compound & space group & functional & result \\
\hline
YScRuSi2 & I-4m2 & r²SCAN & principal component of the electric field gradient at the ruthenium site -0.92 ×10²¹ V/m²; EFG asymmetry (Ru) 0.00; magnitude of e²qQ/h at the Ru site 10.3 MHz; highest-frequency Ru NQR line 3.09 MHz; principal component of the electric field gradient at the silicon site -2.74 ×10²¹ V/m²; EFG asymmetry (Si) 0.13 \\
Br2 Ge1 Y2 & P3̄m1 & r²SCAN+rVV10 & VBM-referenced center of mass of the occupied Br 4p partial DOS -4.41 eV \\